DFT results

With PBE, we obtain for Y₂Rh₂Sn (#127) a density of 7.83 g/cm³, an energy above competing phases of 72 meV/atom, a cohesive energy of 5.40 eV/atom and a states at Fermi level of 0.85 per eV per atom.

With r2SCAN+U, we obtain for LiAlV₂O₄ (#10) a density of 4.66 g/cm³.

Calculations on cubic RbCuF₃ with r2SCAN yield a density of 5.06 g/cm³, an energy above competing phases of 36 meV/atom, a cohesive energy of 3.80 eV/atom and a states at Fermi level of 0.20 per eV per atom.

Calculations on LaBe2P2 (I4/mmm) with r2SCAN yield a density of 4.52 g/cm³, a cohesive energy of 4.52 eV/atom and a states at Fermi level of 0.24 per eV per atom.